We ran PET-OMat-S (machine-learned potential) on Pd₃IrPt₂Ge₃ [#6] and found that its shear modulus (Hill average) is 42.78 GPa, its Young's modulus (Hill average) is 118.4 GPa, its highest zone-centre vibration of the computed cell is 249.3 cm⁻¹, its energy of mixing from PdPtGe and PdIrGe in the Pm structure is 8.103 meV/atom, its Poisson's ratio (Hill average) is 0.384 and its longitudinal speed of sound in a polycrystal is 4.141 km/s.

When ordered Zr₀.₅Ti₀.₅Si [#26] is calculated with SevenNet-l3i5 (machine-learned potential), the shear modulus (Hill average) is 75.98 GPa, the Young's modulus (Hill average) is 193.6 GPa, the Poisson's ratio (Hill average) is 0.274, the longitudinal speed of sound in a polycrystal is 7.062 km/s, the transverse speed of sound in a polycrystal is 3.939 km/s and the elastic Debye temperature is 512.4 K.